{"formula": "N on O's site in amorphous InGaZnO4", "case": "at an O site originally bonded to Ga at 1.89 Å, Ga at 1.89 Å, In at 2.20 Å", "xc": "HSE06", "remark": "a learned potential made the glass; not checked against measurements, and a related check on crystals missed; one site in one model", "transition level above valence band (+1/-1) [eV]": 1.75}
{"formula": "the gas-phase reaction CHCCCH → CHCCC + H", "xc": "r2SCAN+rVV10//PBE0-D3(BJ)", "reaction enthalpy at 298 K [kJ/mol]": 522.5}
{"formula": "Be–Kr pair (neutral atoms, isolated)", "case": "lowest-energy state found, with respect to the isolated atoms", "xc": "scalar-relativistic ωB97M-V", "remark": "not checked against measurements", "interaction energy (0.8 Å apart) [eV]": 89.81, "interaction energy (0.9 Å apart) [eV]": 61.13, "interaction energy (1 Å apart) [eV]": 41.63, "interaction energy (1.1 Å apart) [eV]": 28.26, "interaction energy (1.2 Å apart) [eV]": 19.21, "interaction energy (1.3 Å apart) [eV]": 13.15}
{"formula": "the aqueous oxidation of the Si-Si bond of SiF2-Si on an edge of a ten-atom cage cut from silicon and capped with H, as on a (100) face (a cluster model of silicon) by peracetic acid", "case": "3 further explicit waters, etchant at 1 mol/L, multistep oxidation", "xc": "B3LYP-D4/C-PCM", "remark": "this method missed its lab check", "Gibbs energy rise at 25 °C (between the two points that set ωB97M-V's barrier) [kJ/mol]": 45.9}
{"formula": "gas-phase reaction WOCl2 → WCl2 + O", "xc": "rev-vdW-DF2//PBE0-D3(BJ)", "remark": "not checked against measurements; a ground state's spin is unsure", "reaction enthalpy at 298 K [kJ/mol]": 797.0}
{"formula": "a-GaZnO (Ga:Zn = 5:1)", "case": "Ga atom (bonded to 5 O; 3.60 Å from the defect) at an O vacancy (charge 0; the missing O was bonded to 3 Ga; nearest metals Ga at 1.4 Å, Ga at 1.5 Å, Ga at 2.1 Å, Ga at 3.2 Å and Ga at 3.3 Å)", "xc": "r²SCAN", "remark": "not checked against measurements; a learned potential made the glass; with the core hole its sign may differ", "initial-state Ga 1s binding-energy shift (relative to its element's mean in the defect-free film) [eV]": 0.09, "initial-state Ga 1s binding-energy shift (relative to the same atom without the defect) [eV]": 0.07}
{"formula": "C solutes at the coherent Σ3 (112) twin, tilt axis [1-10], in bcc Mo", "case": "interstitial occupancy, solute areal density of 1.37×10¹⁴ cm⁻²", "xc": "r2SCAN + Landauer transport", "remark": "this method missed its lab check on pure metals' clean boundaries; may not be converged", "specific resistance added to the clean boundary's [fΩ m²]": 0.046, "specific resistance [fΩ m²]": 0.699, "mean electron reflection probability [%]": 45.6, "Landauer conductance per area [×10¹⁵ S/m²]": 0.6525}
{"formula": "dimerized 2×1 (100) surface of Si0.5Ge0.5 with one hydrogen atom chemisorbed on each dimer atom", "case": "band of the bend of SiH bonded to three Ge (one mode per cell), 1.2 nm² per periodic cell", "xc": "r2SCAN+rVV10", "remark": "one random arrangement of the alloy", "share of the named motion in the band [%]": 71}
{"formula": "AlHF_ads → AlF_ads + H_ads on aluminum-terminated Al3Ta(110)", "xc": "optB88-vdW//rev-vdW-DF2", "remark": "this method puts whole depositions too far uphill", "reaction energy (each species adsorbed separately) [eV]": 0.74}
{"formula": "gaseous Se(vinyl)Cl", "case": "name: chloro(vinyl)selenium", "xc": "ωB97M-V without VV10//ωB97X-D3(BJ)", "dipole moment [D]": 1.68}
{"formula": "layered hexagonal (held flat) Al0.67Sc0.33N with Ga on 33.3% of the cation sites", "case": "stress-free, one quasi-random Sc16Al16Ga16N48 cell", "xc": "HSE06 on r2SCAN+rVV10 geometries", "remark": "not checked against measurements", "highest filled level relative to the wurtzite phase's (aligned at the anions) [eV]": 1.10, "lowest empty level relative to the wurtzite phase's (aligned at the anions) [eV]": -0.27}
{"formula": "intrinsic fault in the (111) stacking of a random fcc Ir0.75Pt0.25 alloy", "case": "no solute redistribution", "xc": "PBEsol on r2SCAN geometries", "remark": "the same calculation in r2SCAN missed its lab check", "fault energy [mJ/m²]": 361}
{"formula": "adlayer of Cp on N-terminated ε-TaN(10-11)", "case": "slab cell with a surface area of 1.12 nm²", "xc": "rev-vdW-DF2", "remark": "not checked against measurements", "mean formation energy per adsorbate (0.9 per nm², against CH4(g) and H2(g)) [eV]": 3.66, "mean formation energy per adsorbate (1.8 per nm², against CH4(g) and H2(g)) [eV]": 3.77, "mean formation energy per adsorbate (3.6 per nm², against CH4(g) and H2(g)) [eV]": 4.03}
{"formula": "Ni–Bi pair (neutral atoms, isolated)", "case": "lowest-energy electronic solution found, classical scattering integral over the repulsive part of the pair potential, Ni impact on Bi at rest, energy as E_lab", "xc": "scalar-relativistic r2SCAN", "remark": "not checked against measurements", "nuclear stopping cross section (at 128 eV) [eV Å²]": 206, "nuclear stopping cross section (at 384 eV) [eV Å²]": 402, "nuclear stopping cross section (at 1281 eV) [eV Å²]": 753, "nuclear stopping cross section (at 3843 eV) [eV Å²]": 1250}
{"formula": "A-type La2O3", "case": "hydrogen–nitrogen defect pair (H(i)–N(O)), global-minimum configuration found for each charge state", "xc": "HSE06", "remark": "not checked against measurements", "change in formation energy at a hydrostatic volume change of -1.5% (charge 0) [meV]": 63, "change in formation energy at a hydrostatic volume change of +1.5% (charge 0) [meV]": -62, "change in formation energy at -2% biaxial strain in the (001) plane (charge 0) [meV]": 129, "change in formation energy at +2% biaxial strain in the (001) plane (charge 0) [meV]": -130, "change in formation energy at -1% strain under uniaxial stress along [100] (charge 0) [meV]": 10, "change in formation energy at +1% strain under uniaxial stress along [100] (charge 0) [meV]": -12}
{"formula": "Si(001) with an overlayer of SiO2", "case": "O atom (bonded to 2 Si at 1.61 to 1.62 Å with an angle of 139°; 5.7 Å into the amorphous SiO2 from the interface) in a stack", "xc": "PBEsol ΔSCF on HSE06 geometries", "remark": "atoms' shifts narrowly missed their lab check; one small model of the interface", "core-level O 1s binding-energy shift (relative to the mean line inside the amorphous SiO2) [eV]": -0.04, "initial-state part of the O 1s shift (relative to the mean line inside the amorphous SiO2) [eV]": -0.03, "final-state (screening) part of the O 1s shift (relative to the mean line inside the amorphous SiO2) [eV]": -0.01}